Calculated properties

formula & space group & case & functional & remark & planar fault energy [mJ/m²] \\
\hline
GaP & F-43m & APB on (110), after sliding sideways from the ideal structure, under 3% tensile strain along the plane's normal, counting the work against that constant stress & HSE06 on r2SCAN geometries & not checked against measurements & 581 \\
Cu & Fm-3m & coherent twin interface on the (111) plane, under 2% compressive biaxial strain in the plane & PBEsol on r2SCAN geometries & not checked against measurements & 18.9 \\